Computed values

formula, space group, theory, result
intermetallic ZrNiPdAl, P6_3mc, r2SCAN meta-GGA, plasma frequency 4.44 eV; rms Fermi velocity 4.10 ×10⁵ m/s; resistivity times mean free path 11.1 ×10⁻¹⁶ Ω m²; lowest plasma frequency 3.88 eV; highest plasma frequency 4.69 eV; resistivity times mean free path along best axis 9.93 ×10⁻¹⁶ Ω m²
intermetallic NbVCoPt, Pmmm, r2SCAN meta-GGA, permittivity at 633 nm (ε1) -2.2; permittivity at 633 nm (ε2) 28
La6C2O3N, C2/m, r2SCAN meta-GGA, interband ε2 (0.5 eV) 1.5; interband ε2 (0.75 eV) 0.66; interband ε2 (1 eV) 3.1; interband ε2 (1.25 eV) 4.5; interband ε2 (1.5 eV) 4.8; interband ε2 (2 eV) 3.9
C9H20Cl2O4Ti, P-1, HSE06 hybrid DFT, calculated band gap 4.18 eV